Computed values

At the r2SCAN level, Y1 Zn3 in Cmcm, no. 63 shows an electron occupation of the 4d subshell per yttrium atom of 2.9, a normalized first moment of the occupied Y 4d projected density of states about E_F of -1.75 eV, an electron occupation of the 3d subshell per zinc atom of 10 and a normalized first moment of the occupied Zn 3d projected density of states about E_F of -7.41 eV.
According to r2SCAN, LAO in P1̄, no. 2 has an electron occupation of the 5d subshell per lanthanum atom of 1.1, a barycentre of the filled part of the La 5d band referenced to the valence band edge E_v of -2.01 eV, an electron occupation of the 4f subshell per lanthanum atom of 0.2, a barycentre of the filled part of the La 4f band referenced to the valence band edge E_v of -1.11 eV, an electron occupation of the 3p subshell per aluminum atom of 0.6 and a barycentre of the filled part of the Al 3p band referenced to the valence band edge E_v of -2.73 eV.
At the r2SCAN level, K1 Na2 Ni1 O2 in I4/mmm, no. 139 shows an electron occupation of the 3p subshell per potassium atom of 6.0, a barycentre of the filled part of the K 3p band referenced to the valence band edge E_v of -15.35 eV, an electron occupation of the 3d subshell per nickel atom of 8.5, a barycentre of the filled part of the Ni 3d band referenced to the valence band edge E_v of -2.04 eV, an electron occupation of the 2p subshell per oxygen atom of 5.2 and a barycentre of the filled part of the O 2p band referenced to the valence band edge E_v of -3.68 eV.
At the r2SCAN level, As3 Ge11 Si18 in P1, no. 1 shows an electron occupation of the 4s subshell per germanium atom of 1.3, a normalized first moment of the occupied Ge 4s projected density of states about E_F of -10.18 eV, an electron occupation of the 4p subshell per germanium atom of 2.7, a normalized first moment of the occupied Ge 4p projected density of states about E_F of -4.64 eV, an electron occupation of the 3p subshell per silicon atom of 2.7 and a normalized first moment of the occupied Si 3p projected density of states about E_F of -4.84 eV.